Formula; Symmetry; Functional; Result
Y3In3TiTe8; R-3m; r2SCAN+rVV10; "average on-site harmonic force constant for yttrium 99 N/m; average on-site harmonic force constant for indium 31 N/m; average on-site harmonic force constant for titanium 83 N/m; average on-site harmonic force constant for tellurium 76 N/m"
NiMn2O6; P-31m; r2SCAN+U; "average on-site harmonic force constant for nickel 177 N/m; average on-site harmonic force constant for manganese 326 N/m; average on-site harmonic force constant for oxygen 212 N/m"
ZrTe; P-6m2; r2SCAN; "average on-site harmonic force constant for zirconium 157 N/m; average on-site harmonic force constant for tellurium 158 N/m"
FrK4H5; C2/m; r2SCAN+rVV10; "average on-site harmonic force constant for francium 28 N/m; average on-site harmonic force constant for potassium 27 N/m; average on-site harmonic force constant for hydrogen 21 N/m"